DFT results

Q: What does r2SCAN with spin-orbit coupling give for Pb2Ac2O7 (Fd-3m)?
A: The Rashba contribution to the spin texture at the conduction band edge (r2SCAN) is 0.00 % and the ΔE<sub>valley</sub> (VBM, r2SCAN) is 0.000 meV.

Task: estimate the r2SCAN with spin-orbit coupling result for monoclinic K<sub>4</sub>Na<sub>14</sub>Ba<sub>9</sub>O<sub>18</sub> (C2/m, no. 12).
Answer: Rashba contribution to the spin texture at the conduction band edge (r2SCAN) 0.00 % and ΔE<sub>valley</sub> (VBM, r2SCAN) 0.000 meV

Q: What does r2SCAN with spin-orbit coupling give for orthorhombic BiSbSe3 (Pnma)?
A: The Rashba contribution to the spin texture at the conduction band edge (r2SCAN) is 0.00 % and the ΔE<sub>valley</sub> (VBM, r2SCAN) is 0.000 meV.